Computed values

We ran r²SCAN on Na-site Mn (MnNa) in Na2MoO4 (sodium molybdate) (I41/amd) (1 in 8) and found that its calculated largest Eg near the Fermi energy is 1.602 eV and its calculated ε(lowest unoccupied) − ε(highest occupied) is 0.000 eV. When undoped Na2MoO4 (Fd-3m) is measured, the optical gap is 4.57 eV (absorption edge from [F(R)hv]^2 plot, UV-Vis diffuse reflectance).
We ran GGA-PBE on the (11-20) facet of GaAlSb2 (P3m1) (4.4 Å film) and found that its mean nearest-neighbor separation is 2.642 Å, its film thickness (nucleus to nucleus) is 2.768 Å and its separation of the closest pair of atoms is 2.635 Å.
When Si3Ge (Fmm2) is calculated with vdW-DF2, the calculated E_gap is 0.30 eV.
When the (11-20) surface of CsCd4P3 (R-3m) (10.9 Å film) is calculated with HSE, the calculated E_gap is 0.80 eV.